formula & space group & case & method & remark & result \\
\hline
RuSn$_2$ & I4/mcm & - & PBEsol & - & basal-plane ρ$_e$-ph at 300 K 22.53 μΩ-cm; phonon-limited resistivity along the c axis at 300 K 48.31 μΩ-cm; electron-phonon coupling parameter 0.901; 300 K electron mean free path 4.611 nm \\
YPd$_2$AlGa$_2$ & P$\bar{3}$m1 & - & r2SCAN+SOC & - & E$_{form}$ -0.80 eV atom⁻¹ \\
Cu2In & Fd-3m & - & HSE06 & - & calculated bandgap energy 0.00 eV \\
Sr$_3$Ag$_2$Mg$_2$P$_4$ & P$\bar{3}$m1 & (10$\bar{1}$0) in-plane biaxial strain of +1% & r²SCAN & - & ΔE vs. the undeformed cell 1.742 meV per atom; mean biaxial stress (tension positive) 1.176 GPa \\
MgSnCl6 & R-3 & - & r²SCAN & - & conduction-band effective mass 0.78 m_0 \\
Mg3ZnO4 & Pmmm & +2.4% biaxial strain in the (001) plane, other dimensions held & vdW-DF2 & - & ΔE vs. the undeformed cell 12.11 meV per atom; mean biaxial stress (tension positive) 7.749 GPa \\
IrZnCuGa & F$\bar{4}$3m & - & r²SCAN & - & density 12.10 g/cc; mean nearest-neighbor separation 2.592 Å; cell length a 5.987 Å; average of the 8 shortest interatomic distances from the Zn site 2.592 Å \\
SnHg$_2$Se$_2$Te & Imm2 & - & PBEsol & - & volume per atom 27.9 Å³/atom \\
Y2Cu3Zn & R-3m & - & MACE-MPA-0 (machine-learned potential) & - & E$_{form}$ -0.21 eV atom⁻¹ \\
ScGe$_2$SbSe$_5$ & Cm & - & ωB97X & - & calculated bandgap energy 5.20 eV \\
FeTaF$_6$ & Fm$\bar{3}$m & under uniaxial strain of +2% in the [001] direction & r2SCAN+rVV10 & - & mean density of states in a window of roughly ±0.2 eV centred on E$_F$ 0.626 states/eV per atom; electron spin polarization in an energy window around E$_F$ -100 %; highest spin magnetic moment among all atomic sites 3.416 Bohr magnetons; ΔE vs. the undeformed cell -2.000 meV per atom; uniaxial stress σ (positive in tension) 1.988 GPa \\
CuAl$_2$Se$_3$Br & Cm & - & TPSS & doubtful & orientationally averaged effective hole mass (harmonic average) 0.971 m_0 \\
HfNb2Mo3 & Cmmm & - & r²SCAN & - & volume per atom 17.2 Å³/atom \\
YScCuNi & F$\bar{4}$3m & - & r²SCAN & - & electrical resistivity at 300 K 24.2 μΩ-cm \\
Mg$_3$Al$_2$O$_6$ & R3m & - & PBEsol & - & low-frequency dielectric constant 10.1 \\
fluorite-type lead dioxide & - & - & HSE06 & - & mean density of states in a window of roughly ±0.2 eV centred on E$_F$ 0.153 states/eV per atom; mean Fermi velocity ⟨v$_F$⟩ 2.157 10⁵ m/s; energy relative to the Pnnm phase 173.1 meV per atom \\